Calculated properties

## amorphous 2:1:2 indium-gallium-zinc oxide, O atom (bonded to 2 In and 1 Ga; to 3 In and 1 Ga without the defect; 2.84 Å from the defect) at an O vacancy holding one H (charge +1; as H on metal; the missing O was bonded to 1 In, 1 Ga and 1 Zn; nearest metals Ga at 1.8 Å, Zn at 1.9 Å, In at 2.2 Å, In at 3.5 Å and Ga at 3.5 Å)
LAK on r²SCAN geometries results
remark: such values missed their lab check; a learned potential made the glass
¹⁷O quadrupolar coupling constant C_Q: 2.95 MHz

## low-density non-crystalline InGaZnO4 (mass density 5.53 g/cm³), O atom (bonded to 1 In, 1 Ga and 1 Zn; 3.24 Å from the defect) at an O vacancy (charge +2; the missing O was bonded to 2 In and 1 Ga; nearest metals In at 2.4 Å, In at 2.5 Å, Ga at 2.9 Å, Ga at 3.0 Å and Zn at 3.1 Å)
LAK on r²SCAN geometries results
remark: such values missed their lab check; a learned potential made the glass
¹⁷O quadrupolar coupling constant C_Q: 4.40 MHz

## non-crystalline Ga2O3, O atom (bonded to 3 Ga; 3.81 Å from the defect) at an O vacancy (charge +2; the missing O was bonded to 3 Ga; nearest metals Ga at 1.9 Å, Ga at 2.1 Å, Ga at 2.3 Å, Ga at 3.0 Å and Ga at 3.1 Å)
LAK on r²SCAN geometries results
remark: such values missed their lab check; a learned potential made the glass; includes a lasting rearrangement of the glass
¹⁷O quadrupolar coupling constant C_Q: 5.01 MHz

## amorphous In-Ga-Zn oxide (In:Ga:Zn = 2:1:3), O atom (bonded to 1 In, 1 Ga and 2 Zn at 1.86 to 2.24 Å), defect-free, quenched sample 2
LAK on r²SCAN geometries results
remark: such values missed their lab check; a learned potential made the glass
¹⁷O quadrupolar coupling constant C_Q: -2.31 MHz